First-principles data

a-SiO2 with 4.1 surface OH sites per nm², band of the torsion of OH bonded to Si (mixed with the motion of the slab's own bonds; skeletal bend at Si bonded to four O; one mode per cell) at the reacting site after the step O-H* + SiMe3(NEt2) → O-SiMe2(NEt2)* + CH4, computational cell 1.5 nm² in area; rev-vdW-DF2 (remark: not checked against measurements; one small patch, and a learned potential made the glass; the product may have lower forms; less sure, as it couples to atoms that were held); IIR per cell (E ⊥ surface): 0.0 km/mol
otherwise H-covered Si(110), band of the Si-H stretch of SiH bonded to three Si (mixed with the As-H stretch of AsH2 bonded to Si; 3 modes per cell) at the reacting site after the step AsH3(g) → AsH2* + H* (at two bonded surface atoms (bare Si and bare Si)), 1.3 nm² cell; GGA-PBEsol (remark: not checked against measurements; the product may have lower forms); IIR per cell (E ⊥ surface): 15 km/mol
(0001)-oriented α-Al2O3 with a hydroxylated surface (15.3 bridging OH sites/nm²), band of the antisymmetric C-H stretch of CH3 bonded to Si (6 modes per cell) at the reacting site before the step O-SiMe3* + ZnEt2 → O-ZnEt* + SiMe3Et (earlier: SiMe3(NMe2) binds at O-H and loses NMe2 as HNMe2), computational cell 1.4 nm² in area; rev-vdW-DF2 (remark: not checked against measurements); IIR per cell (E ⊥ surface): 30 km/mol
bare W(110), band of the C-O stretch of O bonded to C and two W (the higher in wavenumber of 2 such; one mode per cell) at the reacting site after the step Mo(CO)6 → Mo(CO)5* + CO*, 1.1 nm² cell; GGA-PBEsol (remark: not checked against measurements; the product may have lower forms); IIR per cell (E ⊥ surface): 5.9 km/mol
hydroxylated hexagonal La2O3(0001), with 10.0 OH per nm², band of the bend of OH bonded to three La (the 3rd highest in wavenumber of 4 such; 3 modes per cell) at the reacting site after the step O-H* + O-HfCl3* → (O)2HfCl2* + HCl (earlier: HfCl4 binds at O-H and loses Cl as HCl), 1.2 nm² cell; GGA-PBEsol (remark: not checked against measurements; one of several forms of this termination; the product may have lower forms; less sure, as it couples to atoms that were held; rough, from few k-points); IR band intensity per simulation cell (sum over both field directions parallel to the surface): 570 km/mol
Ge(100)-(2×1), with one OH and one H on each dimer, and every OH on the same side of the row, band of the Ge-O stretch of O bonded to Ge and Hf (mixed with the Hf-O stretch of O bonded to Ge and Hf; the lower in wavenumber of 2 such; one mode per cell) at the reacting site after the step O-H* + Hf(NMe2)4 → O-Hf(NMe2)3* + HNMe2, 1.3 nm² cell; r2SCAN+rVV10 (remark: not checked against measurements; the product may have lower forms); IIR per cell (E ⊥ surface): 4.0 km/mol
bare Al(111), band of the rock of CH3 bonded to Al (2 modes per cell) at the reacting site after the step SiMe3* → SiMe2* + Me* (earlier: SiMe3(NMe2) dissociates at its bond to NMe2), 1.1 nm² cell; r2SCAN+rVV10 (remark: not checked against measurements; the product may have lower forms); IIR per cell (E ⊥ surface): 9.5 km/mol
p(2×2)-O on Ru(0001) at a quarter monolayer in hcp hollows, band of the antisymmetric W-F stretch of F bonded to W (one mode per cell) at the reacting site after the step WF6 → WF5* + F*, computational cell 1.0 nm² in area; rev-vdW-DF2 (remark: not checked against measurements; the product may have lower forms); IIR per cell (E ⊥ surface): 3.0 km/mol
NH2/NH-terminated β-Si3N4(0001) (6.0 NH2 nm⁻², 6.0 NH nm⁻²), band of the skeletal bend at Si bonded to C, N and two O (mixed with the skeletal bend at CH bonded to two C; the 3rd highest in wavenumber of 3 such; one mode per cell) at the reacting site after the step N-H* + SiPh(OMe)3 → N-SiPh(OMe)2* + MeOH, computational cell 1.5 nm² in area; GGA-PBEsol (remark: not checked against measurements; the product may have lower forms; less sure, as it couples to atoms that were held; rough, from few k-points); IR band intensity per simulation cell (sum over both field directions parallel to the surface): 0.4 km/mol
AlN(10-10), with one NH2 on each top Al and one H on each top N, band of the Al-N stretch of NH2 bonded to Al (mixed with the rock of NH2 bonded to Al; motion of the slab's own bonds; 4 modes per cell) at the reacting site before the step N-H* + Hf(NEtMe)4 → N-Hf(NEtMe)3* + HNEtMe, 0.9 nm² cell; rev-vdW-DF2 (remark: not checked against measurements); IIR per cell (E ⊥ surface): 63 km/mol
a-InGaZnO4 with 6.9 surface OH sites per nm², band of the O-H stretch of hydrogen-bonded OH bonded to Ga and In (one mode per cell) at the reacting site before the step O-SiH3* + H2O → O-SiH2(OH)* + H2 (earlier: SiH3(NiPr2) binds at O-H and loses NiPr2 as HNiPr2), computational cell 1.2 nm² in area; rev-vdW-DF2 (remark: not checked against measurements; one small patch, and a learned potential made the glass); IIR per cell (E ⊥ surface): 8.2 km/mol
GaN(10-10) passivated with one NH2 group on every outermost Ga and one H atom on every outermost N, band of the bend of NH bonded to three Ga (the lower in wavenumber of 2 such; one mode per cell) at the reacting site before the step N-H* + SiMe3(NMe2) → N-SiMe3* + HNMe2, computational cell 1.0 nm² in area; GGA-PBEsol (remark: not checked against measurements; rough, from few k-points); IR band intensity per simulation cell (sum over both field directions parallel to the surface): 260 km/mol
aminated monoclinic HfO2(001) with surface densities of 3.8 bridging NH2/nm² and 3.8 bridging OH/nm², band of the O-H stretch of hydrogen-bonded OH bonded to two Hf (the lower in wavenumber of 2 such; one mode per cell) at the reacting site after the step N-H* + HfCl4 → N-HfCl3* + HCl, computational cell 1.1 nm² in area; GGA-PBEsol (remark: not checked against measurements; the product may have lower forms); IIR per cell (E ⊥ surface): 1.4 km/mol